ordered Cd0.25Zn0.75Se (No. 38) / DFT-PBE / electron effective mass 0.08 m_e
perovskite KZnF3 (No. 221), uniaxially strained by -0.75% along [001] / DFT-r2SCAN / electron effective mass 0.46 m_e
AlInGa2O6 (No. 146), using the ScInGa2O6 cell parameters / DFT-PBE / electron effective mass 0.21 m_e
CsLiTa2O6 (No. 123) / DFT-PBEsol / electron effective mass 0.39 m_e
Bi2Te2S, sheet, ε_biax = +1% in plane / DFT-PBE / electron effective mass 0.09 m_e
AlH3 (No. 167), (0001) in-plane biaxial strain of -2.4%, no out-of-plane cell relaxation / PW91 / electron effective mass 0.32 m_e
CsTlCl3 (No. 225), (001) biaxial strain, ε = -3% / DFT-PBE / electron effective mass 0.26 m_e
rutile GeO2 (No. 136), uniaxially strained by -1.6% along [100] / DFT-PBEsol / electron effective mass 0.22 m_e
Zn4SiGe3N8 (No. 1), uniaxially strained by +1.2% along [010] / DFT-PBE / electron effective mass 0.21 m_e
NaLaSn2O6 (I-42m) / DFT-PBE / electron effective mass 0.30 m_e
B2PN, sheet, uniaxial strain of +1.6% parallel to the shortest primitive vector / GFN1-xTB (tight binding) / electron effective mass 0.56 m_e
WSSe (P-3m1), -1% biaxial strain in the (0001) plane / GFN1-xTB (tight binding) / electron effective mass 0.87 m_e